Simulation summary

Formula  Space group  System  Theory  Result
Sc6Sn2As  P-62m  -  hybrid DFT (HSE06)  density of electronic states g(E) within roughly 0.2 eV on either side of the Fermi level 0.646 states/eV per atom
SrPtGe3  I4mm  -3% biaxial strain in the (001) plane  rev-vdW-DF2  density of electronic states g(E) within roughly 0.2 eV on either side of the Fermi level 0.313 states/eV per atom; strain energy Es 13.19 meV per atom; average in-plane stress (tensile positive) -3.385 GPa